Simulation summary

| crystal | space group | case | method | remark | result |
|---|---|---|---|---|---|
| K₂Gd₂Sb₂Se₉ | C2/m, no. 12 | - | hybrid DFT (HSE06) | - | computed band-gap energy 1.53 eV |
| BaNd₂O₄ | Pnma, no. 62 | - | DFT (r2SCAN) | 4f levels left out | computed band-gap energy 3.60 eV |
| Cs2PdAs2 | Cmcm | - | DFT (r2SCAN) | - | average volume per atom 34.4 Å³/atom |
| KLiO | Cmce | - | DFT (r2SCAN) | - | mass density 2.36 g/cc; signed distance to the hull of all other phases (positive above) 10 meV atom⁻¹; E_coh per atom 3.32 eV per atom |
| D03 Cu₃Al | - | - | DFT (r2SCAN) | - | mass density 7.50 g/cc; signed distance to the hull of all other phases (positive above) 18 meV atom⁻¹; E_coh per atom 4.00 eV per atom; density of states at the Fermi level 0.26 per eV per atom |
| HgH₁₀C₆O₂ | P2₁/c, no. 14 | - | r²SCAN+rVV10 | - | mass density 2.93 g/cc; signed distance to the hull of all other phases (positive above) 182 meV atom⁻¹; E_coh per atom 4.26 eV per atom |
| Fe₂RhB₂ | P4/mbm, no. 127 | (211)-oriented surface | DFT (r2SCAN) | - | surface energy 2.17 J/m^2 |
| CsLaCdS3 | Cmcm | - | G0W0 with spin-orbit coupling | - | computed band-gap energy 4.06 eV |
| Sr2CuCrO3S | P4/nmm | - | r²SCAN+rVV10 | - | bulk modulus B 109 GPa |
| Ti₁₅ReN₈ | Imm2, no. 44 | - | DFT (r2SCAN) | - | ΔEf -1.38 eV per atom |
| FeRe2O8 | C2/m | - | DFT (r2SCAN) | - | average volume per atom 16.1 Å³/atom |
| CuInAl₄S₈ | R3m, no. 160 | - | DFT (r2SCAN) | - | net spin moment 0.00 μ_B/atom |
| ordered Ta₁.₅Nb₀.₅Se | P4mm, no. 99 | - | r²SCAN+D4 | - | modulus of rigidity 47 GPa; tensile modulus 117 GPa |
| Pb₄MnSn₁₁Te₁₆ | Cm, no. 8 | - | r²SCAN+rVV10 | - | bulk modulus B 36 GPa |
| Fe₃Sn₄ | C2/m, no. 12 | - | DFT (r2SCAN) | - | mass density 8.00 g/cc; signed distance to the hull of all other phases (positive above) 117 meV atom⁻¹; E_coh per atom 3.75 eV per atom; density of states at the Fermi level 0.48 per eV per atom |
| Y₆Tl₃O₂ | I4/mmm, no. 139 | - | r²SCAN+rVV10 | - | average volume per atom 24.1 Å³/atom |
| Ca₁₆HfGe₁₅O₄₈ | P1̄, no. 2 | (11̄0)-oriented surface | DFT (r2SCAN) | - | surface energy 1.35 J/m^2 |
| CdZn₂Te₃ | Cc, no. 9 | - | r²SCAN+rVV10 | - | bulk modulus B 49 GPa |
| Cs3Pb2Br7 | I4/mmm | - | r²SCAN+rVV10 | - | bulk modulus B 18 GPa |
| half-Heusler ScPdBi | - | (100)-oriented surface | DFT (r2SCAN) | on (100), next to Pd and Sc | EFS(H₂S dissociation, adjacent fragments, r²SCAN) -1.45 eV |
| SrAg3Sb2 | P-3m1 | - | DFT (r2SCAN) | - | net spin moment 0.00 μ_B/atom |
| Zr₃Ge₂ | P4/mbm, no. 127 | - | DFT (r2SCAN) | - | mass density 7.14 g/cc; signed distance to the hull of all other phases (positive above) -3 meV atom⁻¹; E_coh per atom 5.86 eV per atom; density of states at the Fermi level 0.76 per eV per atom |
| Rb₃InSb₂ | Ibam, no. 72 | (121)-oriented surface | r²SCAN+rVV10 | perhaps lowered by a distortion | surface energy 0.29 J/m^2 |
| Ba₁₂V₄O₁₉ | P4/m, no. 83 | - | DFT (r2SCAN) | - | bulk modulus B 74 GPa |